Simulation summary

When an isolated N⁰–Ti⁰ atom pair (lowest electronic state found, spin-unrestricted) is calculated with scalar-relativistic r2SCAN, the net number of unpaired electrons at 0.35 Å is 1, the net number of unpaired electrons at 0.4 Å is 1, the net number of unpaired electrons at 0.45 Å is 3, the net number of unpaired electrons at 0.5 Å is 3, the net number of unpaired electrons at 0.6 Å is 3 and the net number of unpaired electrons at 0.7 Å is 3.
When an isolated Al⁰–Cr⁰ atom pair (lowest electronic state found, spin-unrestricted) is calculated with scalar-relativistic r2SCAN (remark: spin-contaminated, so the true ground state's may differ), the net number of unpaired electrons at 1.8 Å is 5, the net number of unpaired electrons at 2 Å is 5 and the net number of unpaired electrons at 2.2 Å is 5.
When an isolated Li⁰–Ti⁰ atom pair (lowest electronic state found, spin-unrestricted) is calculated with scalar-relativistic r2SCAN, the net number of unpaired electrons at 0.7 Å is 1, the net number of unpaired electrons at 0.8 Å is 1, the net number of unpaired electrons at 0.9 Å is 1, the net number of unpaired electrons at 1 Å is 1, the net number of unpaired electrons at 1.1 Å is 3 and the net number of unpaired electrons at 1.2 Å is 3.
We ran scalar-relativistic CCSD(T) on an isolated Co⁰–Tc⁰ atom pair (lowest electronic state found, spin-unrestricted) (remark: unlike r2SCAN's) and found that its net number of unpaired electrons at 0.35 Å is 0.00 and its net number of unpaired electrons at 1.6 Å is 0.00.